Computed values

## (01-12) CaHf7C4N4 surface (space group R3m)
DFT (r2SCAN) results
remark: on the CaHf3C2N2 side of (01−12), C next to Hf, H to C
CH4 dissociated-state energy with the fragments next to each other (r2SCAN meta-GGA): 0.05 eV

## erbium nickel boride Er3Ni7B2 (space group P63/mmc), (0001) face
DFT (r2SCAN) results
remark: on (0001), nearest to Ni
CH4 dissociated-state energy with the fragments next to each other (r2SCAN meta-GGA): -1.17 eV

## ScNiAl2 (space group Cmcm), (010) surface
DFT (r2SCAN) results
remark: on (010), next to Al and Sc
CH4 dissociated-state energy with the fragments next to each other (r2SCAN meta-GGA): -0.58 eV

## (0 0 1) RbW5ReAsTe7 surface (space group P1)
DFT (r2SCAN) results
remark: on the Rb side of (001), C next to Re, H to As and Re
CH4 dissociated-state energy with the fragments next to each other (r2SCAN meta-GGA): 0.54 eV